DFT results

According to PW91, B1 In1 P2 in P-4m2 has a lowest optical phonon frequency at Γ (imaginary shown as negative) of 116.1 1/cm.
At the SevenNet-0 (machine-learned potential) level, Bi1 Li2 Nb1 O6 in R3 shows a lowest optical phonon frequency at Γ (imaginary shown as negative) of 99.81 1/cm.